Computed values

Task: estimate the LAK on r2SCAN geometries result for an O atom (bonded to 2 In, 1 Ga and 1 Zn; to 1 In, 1 Ga and 1 Zn without the defect; 3.36 Å from the defect) at an O vacancy (charge 0; the missing O was bonded to 2 In and 1 Ga; nearest metals In at 1.5 Å, In at 2.0 Å, Ga at 2.9 Å, Ga at 3.2 Å and In at 3.2 Å) in amorphous InGaZnO4 of low density (5.53 g/cm³) (remark: such values missed their lab check; a learned potential made the glass).
Answer: ¹⁷O quadrupole coupling C_Q (eQV_zz/h) 4.15 MHz

Q: What does transition-state theory on optB88-vdW//r2SCAN+rVV10 give for H2O adsorbed on a full inhibitor layer of bis(dimethylamino)dimethylsilane (bound by SiMe2(NMe2)2 + H* → SiC4H12N* + C2H7N; 2.1 per nm²) on amorphous SiO2 with 4.1 OH per nm² (1.45 nm² cell) (remark: r2SCAN+rVV10 missed its lab check on layers' densities and losses; one patch of a glass that a learned potential made; the slab has a lower form)?
A: The E_a(molecular desorption, 250 °C) in the Arrhenius rate law is 0.60 eV, the log10 k_des (k_des in s⁻¹) for desorption of the intact molecule at 150 °C is 9.9, the log10 k_des (k_des in s⁻¹) for desorption of the intact molecule at 250 °C is 11.3, the log10 k_des (k_des in s⁻¹) for desorption of the intact molecule at 350 °C is 12.2 and the log10 k_des (k_des in s⁻¹) for desorption of the intact molecule at 450 °C is 12.9.